DFT results

GGA-PBEsol run on PtAu5Cu6 (space group Immm) finished: atomic volume = 14.0 Å³ per atom